DFT results

When LuPd2Si2 (I4/mmm) is calculated with DFT (r2SCAN), the ε_2^inter(3 eV) is 7.7 and the ε_2^inter(5 eV) is 7.6.

We ran DFT (r2SCAN) on Pd2CuZn8 (P-1) and found that its ε_2^inter(0.5 eV) is 82, its ε_2^inter(0.75 eV) is 45, its ε_2^inter(1 eV) is 30, its ε_2^inter(1.25 eV) is 19, its ε_2^inter(1.5 eV) is 12 and its ε_2^inter(2 eV) is 15.

When Zr3PdIn4 (P4/mmm) is calculated with DFT (r2SCAN), the ε_2^inter(3 eV) is 15 and the ε_2^inter(5 eV) is 11.

When Ba2MgAg (Cmcm) is calculated with DFT (r2SCAN), the ε_2^inter(0.5 eV) is 60, the ε_2^inter(0.75 eV) is 42, the ε_2^inter(1 eV) is 27, the ε_2^inter(1.25 eV) is 21, the ε_2^inter(1.5 eV) is 17 and the ε_2^inter(2 eV) is 13.

We ran DFT (r2SCAN) on Hf2ZnSb (P2_1/m) and found that its ε_2^inter(3 eV) is 14 and its ε_2^inter(5 eV) is 11.

We ran DFT (r2SCAN) on Ti2Pd8As (Immm) and found that its ε_2^inter(0.5 eV) is 30, its ε_2^inter(0.75 eV) is 32, its ε_2^inter(1 eV) is 31, its ε_2^inter(1.25 eV) is 25, its ε_2^inter(1.5 eV) is 34 and its ε_2^inter(2 eV) is 30.

When Y2PdIn (P4/mmm) is calculated with DFT (r2SCAN), the ε_2^inter(3 eV) is 11 and the ε_2^inter(5 eV) is 9.3.

We ran DFT (r2SCAN) on CaRh2Ge2 (I4/mmm) and found that its ε_2^inter(0.5 eV) is 24, its ε_2^inter(0.75 eV) is 29, its ε_2^inter(1 eV) is 20, its ε_2^inter(1.25 eV) is 18, its ε_2^inter(1.5 eV) is 18 and its ε_2^inter(2 eV) is 17.

We ran DFT (r2SCAN) on Ba2PdPt4Sb3 (P-4m2) and found that its ε_2^inter(3 eV) is 8.3 and its ε_2^inter(5 eV) is 6.1.

We ran r2SCAN+rVV10 on SrLa2P (R3m) and found that its ε_2^inter(0.5 eV) is 32, its ε_2^inter(0.75 eV) is 41, its ε_2^inter(1 eV) is 24, its ε_2^inter(1.25 eV) is 19, its ε_2^inter(1.5 eV) is 13 and its ε_2^inter(2 eV) is 7.7.

When Pd7BiSb2 (I4/mmm) is calculated with DFT (r2SCAN), the ε_2^inter(0.5 eV) is 88, the ε_2^inter(0.75 eV) is 78, the ε_2^inter(1 eV) is 44, the ε_2^inter(1.25 eV) is 27, the ε_2^inter(1.5 eV) is 18 and the ε_2^inter(2 eV) is 15.

We ran DFT (r2SCAN) on MnAl5 (P-62m) and found that its ε_2^inter(0.5 eV) is 84, its ε_2^inter(0.75 eV) is 62, its ε_2^inter(1 eV) is 70, its ε_2^inter(1.25 eV) is 69, its ε_2^inter(1.5 eV) is 77 and its ε_2^inter(2 eV) is 46.

When SrPtSn2 (P2_1/m) is calculated with DFT (r2SCAN), the ε_2^inter(3 eV) is 10 and the ε_2^inter(5 eV) is 6.0.

We ran DFT (r2SCAN) on Sc4AuSnN2 (P-6m2) and found that its ε_2^inter(3 eV) is 8.0 and its ε_2^inter(5 eV) is 8.4.

When ordered Hf0.5Zr0.5N (R-3m) is calculated with DFT (r2SCAN), the ε_2^inter(3 eV) is 0.93 and the ε_2^inter(5 eV) is 2.6.

When SrLa4Bi5 (Immm) is calculated with r2SCAN+rVV10, the ε_2^inter(3 eV) is 10 and the ε_2^inter(5 eV) is 9.0.

When TiNbMoRh (P4mm) is calculated with DFT (r2SCAN), the ε_2^inter(3 eV) is 18 and the ε_2^inter(5 eV) is 15.

We ran DFT (r2SCAN) on Y4Pd3Pt (Pm) and found that its ε_2^inter(3 eV) is 9.3 and its ε_2^inter(5 eV) is 7.1.

When CuAg9 (Pmmm) is calculated with DFT (r2SCAN), the ε_2^inter(0.5 eV) is 5.0, the ε_2^inter(0.75 eV) is 1.3, the ε_2^inter(1 eV) is 0.51, the ε_2^inter(1.25 eV) is 0.25, the ε_2^inter(1.5 eV) is 0.16 and the ε_2^inter(2 eV) is 0.39.

We ran DFT (r2SCAN) on YScPd6 (P4/mmm) and found that its ε_2^inter(3 eV) is 16 and its ε_2^inter(5 eV) is 8.7.

We ran r2SCAN+rVV10 on coloradoite (mercury telluride) and found that its ε_2^inter(0.5 eV) is 4.3, its ε_2^inter(0.75 eV) is 4.3, its ε_2^inter(1 eV) is 4.5, its ε_2^inter(1.25 eV) is 5.1, its ε_2^inter(1.5 eV) is 6.4 and its ε_2^inter(2 eV) is 14.

When nickel monoaluminide (NiAl) (C2/m) is calculated with DFT (r2SCAN), the ε_2^inter(0.5 eV) is 28, the ε_2^inter(0.75 eV) is 25, the ε_2^inter(1 eV) is 36, the ε_2^inter(1.25 eV) is 24, the ε_2^inter(1.5 eV) is 16 and the ε_2^inter(2 eV) is 11.

We ran DFT (r2SCAN) on CuAu2Zn (I-4m2) and found that its ε_2^inter(0.5 eV) is 57, its ε_2^inter(0.75 eV) is 36, its ε_2^inter(1 eV) is 24, its ε_2^inter(1.25 eV) is 12, its ε_2^inter(1.5 eV) is 7.0 and its ε_2^inter(2 eV) is 4.1.

We ran DFT (r2SCAN) on BaPtGa (P213) and found that its ε_2^inter(0.5 eV) is 32, its ε_2^inter(0.75 eV) is 18, its ε_2^inter(1 eV) is 12, its ε_2^inter(1.25 eV) is 12, its ε_2^inter(1.5 eV) is 13 and its ε_2^inter(2 eV) is 12.